With PBE, we obtain for a (10-10)-oriented ReRu surface [P-3m1] (4.8 Å thick film) a density of states within about 0.2 eV of the Fermi level of 1.241 states/eV per atom.

With MACE-MPA-0+D3(BJ) (machine-learned potential), we obtain for a 2D sheet of β-GaS [P63/mmc] (4L) a cleavage energy of 0.3 J/m2.